Computed values

Cu2CdSiS4 (Pmn21), Te substituting for Si, 1 in 4
functional: r2SCAN
lattice constant a: 7.648 Å
lattice constant b: 6.510 Å
lattice constant c: 6.348 Å
mean distance from the doped site to its 4 nearest neighbours: 2.565 Å
change in volume per atom: 3.314 %

Pt3Ni5 (Cmmm), Au_Pt (next to 8 Ni and 4 Pt), 1 in 12
functional: PBEsol
density of states within about 0.4 eV of the Fermi level: 1.502 states/eV per atom
spin polarisation near the Fermi level: -44.43 %
net spin moment of the cell: 16.98 μB
largest spin moment on one atom: 0.735 μB

IrGa2O6 (Pnnm)
functional: PBEsol
bulk modulus: 135 GPa

CaMg2S3 (010) (Immm), 10.8 Å film
functional: HSE06
calculated band gap: 4.15 eV

Rb3CoH6 (110) (Fm-3m), 8.9 Å film
functional: HSE06
electron affinity: 1.59 eV

Cd3HgS3Te (Pmm2), P substituting for S (site 2 of 3), 1 in 12
functional: r2SCAN
calculated gap between filled and empty levels: 0.000 eV

Ti5Nb (010) (Amm2), 8.2 Å film
functional: HSE06
remark: doubtful: it includes the strain energy of another functional's geometry
surface energy: 2.00 J/m2

SrTl2O2 (R-3m), 2D sheet, 1 layer
functional: vdW-DF-cx
ionization potential: 4.97 eV

AuCoO2 (R-3m)
functional: r2SCAN
lattice constant a: 2.883 Å
lattice constant c: 18.25 Å
density: 10.91 g/cm³
mean distance to the nearest neighbour: 1.960 Å
shortest distance between two atoms: 1.915 Å

LaAu2ZnGa (100) (I-4m2), 6.5 Å film
functional: HSE06
calculated band gap: 0.00 eV

Hf4Pd (I4/mmm)
functional: MACE-MPA-0 (machine-learned potential)
bulk modulus: 122 GPa

TiPt2Cu (I4/mmm)
functional: EAM (force field)
bulk modulus: 207 GPa

MnRu2As (Fm-3m), Co_Ru, 1 in 16
functional: PBEsol+DMFT
largest lasting moment of a d shell in the paramagnet: 3.517 μB
largest instantaneous moment of a d shell: 3.680 μB

Ir4CuGa3 (I4/mmm), (100) surface, 10.6 Å film
functional: r2SCAN
surface energy: 1.86 J/m2

TiMo3 (Fm-3m), (110) surface, 6.6 Å film
functional: PET-OMAD-S (machine-learned potential)
surface energy: 2.78 J/m2

palmierite-type Sr3V2O8, Na_V, 1 in 4
functional: PBEsol
remark: doubtful: two programs disagree under PBEsol
net spin moment of the cell: 4 μB
largest spin moment on one atom: 0.932 μB